Computed values

monoclinic ordered Mg₀.₄Cd₀.₄Hg₀.₂Te (No. 8) / PET-MAD-S 1.6 (machine-learned potential) / shear modulus (Hill average): 11.61 GPa / Young's modulus (Hill average): 31.55 GPa / Poisson's ratio (Hill average): 0.359 / longitudinal speed of sound in a polycrystal: 3.142 km/s / transverse speed of sound in a polycrystal: 1.476 km/s / elastic Debye temperature: 151.7 K